{"compound": "KAuF4", "space_group": "I4/mcm", "method": "r2SCAN", "11 component of the elastic stiffness tensor in Voigt notation [GPa]": 34.9, "12 component of the elastic stiffness tensor in Voigt notation [GPa]": 20.6, "13 component of the elastic stiffness tensor in Voigt notation [GPa]": 24.0, "33 component of the elastic stiffness tensor in Voigt notation [GPa]": 46.8, "44 component of the elastic stiffness tensor in Voigt notation [GPa]": 13.4, "66 component of the elastic stiffness tensor in Voigt notation [GPa]": 13.6}
{"compound": "LiPF6", "space_group": "R-3", "method": "r2SCAN", "11 component of the elastic stiffness tensor in Voigt notation [GPa]": 45.0, "12 component of the elastic stiffness tensor in Voigt notation [GPa]": -0.5, "13 component of the elastic stiffness tensor in Voigt notation [GPa]": 18.0, "33 component of the elastic stiffness tensor in Voigt notation [GPa]": 71.5, "44 component of the elastic stiffness tensor in Voigt notation [GPa]": 26.7, "14 component of the elastic stiffness tensor in Voigt notation [GPa]": -6.2}
{"compound": "Ni4Pd3Pt2", "space_group": "C2/m", "method": "r2SCAN", "11 component of the elastic stiffness tensor in Voigt notation [GPa]": 291, "12 component of the elastic stiffness tensor in Voigt notation [GPa]": 163, "13 component of the elastic stiffness tensor in Voigt notation [GPa]": 124, "22 component of the elastic stiffness tensor in Voigt notation [GPa]": 268, "23 component of the elastic stiffness tensor in Voigt notation [GPa]": 150, "33 component of the elastic stiffness tensor in Voigt notation [GPa]": 314}
{"compound": "Sn2TeSe6", "space_group": "C2/m, monoclinic", "method": "r²SCAN+rVV10", "44 component of the elastic stiffness tensor in Voigt notation [GPa]": 18.2, "55 component of the elastic stiffness tensor in Voigt notation [GPa]": 24.7, "66 component of the elastic stiffness tensor in Voigt notation [GPa]": 23.0, "15 component of the elastic stiffness tensor in Voigt notation [GPa]": 11.8, "25 component of the elastic stiffness tensor in Voigt notation [GPa]": 7.8, "35 component of the elastic stiffness tensor in Voigt notation [GPa]": 19.9}
{"compound": "L21 YPd2In", "method": "r2SCAN", "11 component of the elastic stiffness tensor in Voigt notation [GPa]": 149, "12 component of the elastic stiffness tensor in Voigt notation [GPa]": 95.6, "44 component of the elastic stiffness tensor in Voigt notation [GPa]": 40.0}
{"compound": "Ca4SiN4", "space_group": "P-1, triclinic", "method": "r2SCAN", "45 component of the elastic stiffness tensor in Voigt notation [GPa]": -9.5, "46 component of the elastic stiffness tensor in Voigt notation [GPa]": 5.6, "56 component of the elastic stiffness tensor in Voigt notation [GPa]": 0.0}
{"compound": "SrPd6Sn4", "space_group": "P-6m2, hexagonal", "method": "r2SCAN", "11 component of the elastic stiffness tensor in Voigt notation [GPa]": 148, "12 component of the elastic stiffness tensor in Voigt notation [GPa]": 111, "13 component of the elastic stiffness tensor in Voigt notation [GPa]": 92.3, "33 component of the elastic stiffness tensor in Voigt notation [GPa]": 140, "44 component of the elastic stiffness tensor in Voigt notation [GPa]": 28.5}
{"compound": "charge-disproportionated calcium ferrate(IV)", "method": "r²SCAN+U", "44 component of the elastic stiffness tensor in Voigt notation [GPa]": 104, "55 component of the elastic stiffness tensor in Voigt notation [GPa]": 89.3, "66 component of the elastic stiffness tensor in Voigt notation [GPa]": 85.5, "15 component of the elastic stiffness tensor in Voigt notation [GPa]": -0.5, "25 component of the elastic stiffness tensor in Voigt notation [GPa]": -0.2, "35 component of the elastic stiffness tensor in Voigt notation [GPa]": 0.3}
{"compound": "Zr4AuZn5", "space_group": "C2/m, monoclinic", "method": "r2SCAN", "46 component of the elastic stiffness tensor in Voigt notation [GPa]": 13.3}
{"compound": "HoMoO4Cl", "space_group": "C2/m", "method": "r2SCAN", "11 component of the elastic stiffness tensor in Voigt notation [GPa]": 158, "12 component of the elastic stiffness tensor in Voigt notation [GPa]": 45.2, "13 component of the elastic stiffness tensor in Voigt notation [GPa]": 70.1, "22 component of the elastic stiffness tensor in Voigt notation [GPa]": 167, "23 component of the elastic stiffness tensor in Voigt notation [GPa]": 29.3, "33 component of the elastic stiffness tensor in Voigt notation [GPa]": 132}
{"compound": "C10H16Cl4Se", "space_group": "C2/c", "method": "r²SCAN+rVV10", "46 component of the elastic stiffness tensor in Voigt notation [GPa]": -0.2}
{"compound": "SrCo(SO4)2", "space_group": "R-3", "method": "r²SCAN+U", "11 component of the elastic stiffness tensor in Voigt notation [GPa]": 135, "12 component of the elastic stiffness tensor in Voigt notation [GPa]": 47.5, "13 component of the elastic stiffness tensor in Voigt notation [GPa]": 43.7, "33 component of the elastic stiffness tensor in Voigt notation [GPa]": 85.2, "44 component of the elastic stiffness tensor in Voigt notation [GPa]": 44.4, "14 component of the elastic stiffness tensor in Voigt notation [GPa]": 9.5}
{"compound": "Hf3TiZn4", "space_group": "P4/mmm, tetragonal", "method": "r2SCAN", "11 component of the elastic stiffness tensor in Voigt notation [GPa]": 157, "12 component of the elastic stiffness tensor in Voigt notation [GPa]": 102, "13 component of the elastic stiffness tensor in Voigt notation [GPa]": 106, "33 component of the elastic stiffness tensor in Voigt notation [GPa]": 160, "44 component of the elastic stiffness tensor in Voigt notation [GPa]": 91.4, "66 component of the elastic stiffness tensor in Voigt notation [GPa]": 94.8}
{"compound": "Sr6ScGa(BO3)6", "space_group": "R-3, rhombohedral", "method": "r2SCAN", "15 component of the elastic stiffness tensor in Voigt notation [GPa]": 11.1}
{"compound": "V3Mo2Rh", "space_group": "P4/mmm, tetragonal", "method": "r2SCAN", "11 component of the elastic stiffness tensor in Voigt notation [GPa]": 398, "12 component of the elastic stiffness tensor in Voigt notation [GPa]": 180, "13 component of the elastic stiffness tensor in Voigt notation [GPa]": 143, "33 component of the elastic stiffness tensor in Voigt notation [GPa]": 423, "44 component of the elastic stiffness tensor in Voigt notation [GPa]": 44.6, "66 component of the elastic stiffness tensor in Voigt notation [GPa]": 62.1}
{"compound": "Mg3ZnIn", "space_group": "C2/m, monoclinic", "method": "r2SCAN", "44 component of the elastic stiffness tensor in Voigt notation [GPa]": 21.6, "55 component of the elastic stiffness tensor in Voigt notation [GPa]": 16.5, "66 component of the elastic stiffness tensor in Voigt notation [GPa]": 15.5, "15 component of the elastic stiffness tensor in Voigt notation [GPa]": 2.3, "25 component of the elastic stiffness tensor in Voigt notation [GPa]": 5.7, "35 component of the elastic stiffness tensor in Voigt notation [GPa]": -5.8}
{"compound": "C5H4O2N2", "space_group": "P2_1, monoclinic", "method": "r²SCAN+rVV10", "11 component of the elastic stiffness tensor in Voigt notation [GPa]": 20.5, "12 component of the elastic stiffness tensor in Voigt notation [GPa]": 5.4, "13 component of the elastic stiffness tensor in Voigt notation [GPa]": 11.8, "22 component of the elastic stiffness tensor in Voigt notation [GPa]": 56.7, "23 component of the elastic stiffness tensor in Voigt notation [GPa]": 17.3, "33 component of the elastic stiffness tensor in Voigt notation [GPa]": 24.2}
{"compound": "C12H24Si3", "space_group": "Fdd2", "method": "r²SCAN+rVV10", "44 component of the elastic stiffness tensor in Voigt notation [GPa]": 5.9, "55 component of the elastic stiffness tensor in Voigt notation [GPa]": 5.1, "66 component of the elastic stiffness tensor in Voigt notation [GPa]": 4.4}
{"compound": "C9H16O", "space_group": "P3_1, trigonal", "method": "r²SCAN+rVV10", "11 component of the elastic stiffness tensor in Voigt notation [GPa]": 19.3, "12 component of the elastic stiffness tensor in Voigt notation [GPa]": 8.4, "13 component of the elastic stiffness tensor in Voigt notation [GPa]": 6.0, "33 component of the elastic stiffness tensor in Voigt notation [GPa]": 21.3, "44 component of the elastic stiffness tensor in Voigt notation [GPa]": 4.5, "14 component of the elastic stiffness tensor in Voigt notation [GPa]": 1.1}
{"compound": "La2CSe", "space_group": "R-3m, rhombohedral", "method": "r2SCAN", "11 component of the elastic stiffness tensor in Voigt notation [GPa]": 139, "12 component of the elastic stiffness tensor in Voigt notation [GPa]": 55.0, "13 component of the elastic stiffness tensor in Voigt notation [GPa]": 53.8, "33 component of the elastic stiffness tensor in Voigt notation [GPa]": 148, "44 component of the elastic stiffness tensor in Voigt notation [GPa]": 55.7, "14 component of the elastic stiffness tensor in Voigt notation [GPa]": 12.2}
{"compound": "Pd6BP", "space_group": "R-3", "method": "r2SCAN", "15 component of the elastic stiffness tensor in Voigt notation [GPa]": -16.4}
{"compound": "LaNiPdSn2", "space_group": "P4/nmm, tetragonal", "method": "r2SCAN", "11 component of the elastic stiffness tensor in Voigt notation [GPa]": 157, "12 component of the elastic stiffness tensor in Voigt notation [GPa]": 52.6, "13 component of the elastic stiffness tensor in Voigt notation [GPa]": 88.6, "33 component of the elastic stiffness tensor in Voigt notation [GPa]": 138, "44 component of the elastic stiffness tensor in Voigt notation [GPa]": 30.2, "66 component of the elastic stiffness tensor in Voigt notation [GPa]": 31.9}
{"compound": "TaNb2C2", "space_group": "Immm, orthorhombic", "method": "r2SCAN", "11 component of the elastic stiffness tensor in Voigt notation [GPa]": 492, "12 component of the elastic stiffness tensor in Voigt notation [GPa]": 117, "13 component of the elastic stiffness tensor in Voigt notation [GPa]": 136, "22 component of the elastic stiffness tensor in Voigt notation [GPa]": 503, "23 component of the elastic stiffness tensor in Voigt notation [GPa]": 158, "33 component of the elastic stiffness tensor in Voigt notation [GPa]": 396}
{"compound": "W3MnB4", "space_group": "Pmm2, orthorhombic", "method": "r2SCAN", "44 component of the elastic stiffness tensor in Voigt notation [GPa]": 225, "55 component of the elastic stiffness tensor in Voigt notation [GPa]": 207, "66 component of the elastic stiffness tensor in Voigt notation [GPa]": 257}
{"compound": "C12H12Cu2O4S4", "space_group": "P2_1/c, monoclinic", "method": "r²SCAN+rVV10", "11 component of the elastic stiffness tensor in Voigt notation [GPa]": 37.0, "12 component of the elastic stiffness tensor in Voigt notation [GPa]": 18.5, "13 component of the elastic stiffness tensor in Voigt notation [GPa]": 12.5, "22 component of the elastic stiffness tensor in Voigt notation [GPa]": 47.2, "23 component of the elastic stiffness tensor in Voigt notation [GPa]": 8.9, "33 component of the elastic stiffness tensor in Voigt notation [GPa]": 20.2}
{"compound": "Cr3PtB3", "space_group": "Cmcm", "method": "r2SCAN", "11 component of the elastic stiffness tensor in Voigt notation [GPa]": 295, "12 component of the elastic stiffness tensor in Voigt notation [GPa]": 98.1, "13 component of the elastic stiffness tensor in Voigt notation [GPa]": 152, "22 component of the elastic stiffness tensor in Voigt notation [GPa]": 269, "23 component of the elastic stiffness tensor in Voigt notation [GPa]": 103, "33 component of the elastic stiffness tensor in Voigt notation [GPa]": 344}
{"compound": "double perovskite Mn2FeReO6", "method": "r²SCAN+U", "46 component of the elastic stiffness tensor in Voigt notation [GPa]": -3.0}
{"compound": "SrMgZn2Ga", "space_group": "Imm2, orthorhombic", "method": "r2SCAN", "44 component of the elastic stiffness tensor in Voigt notation [GPa]": 34.3, "55 component of the elastic stiffness tensor in Voigt notation [GPa]": 34.0, "66 component of the elastic stiffness tensor in Voigt notation [GPa]": 27.6}
{"compound": "Y2Cu4GaGe3", "space_group": "P-4m2, tetragonal", "method": "r2SCAN", "11 component of the elastic stiffness tensor in Voigt notation [GPa]": 178, "12 component of the elastic stiffness tensor in Voigt notation [GPa]": 48.0, "13 component of the elastic stiffness tensor in Voigt notation [GPa]": 94.5, "33 component of the elastic stiffness tensor in Voigt notation [GPa]": 155, "44 component of the elastic stiffness tensor in Voigt notation [GPa]": 60.4, "66 component of the elastic stiffness tensor in Voigt notation [GPa]": 54.5}
{"compound": "MgNi2O4", "space_group": "Cm, monoclinic", "method": "r²SCAN+U", "46 component of the elastic stiffness tensor in Voigt notation [GPa]": 14.9}
{"compound": "half-Heusler MgCuBi", "method": "r2SCAN", "11 component of the elastic stiffness tensor in Voigt notation [GPa]": 100, "12 component of the elastic stiffness tensor in Voigt notation [GPa]": 46.5, "44 component of the elastic stiffness tensor in Voigt notation [GPa]": 40.0}
{"compound": "K2Cu3US5", "space_group": "Cmcm, orthorhombic", "method": "r2SCAN", "44 component of the elastic stiffness tensor in Voigt notation [GPa]": 14.5, "55 component of the elastic stiffness tensor in Voigt notation [GPa]": 20.1, "66 component of the elastic stiffness tensor in Voigt notation [GPa]": 21.2}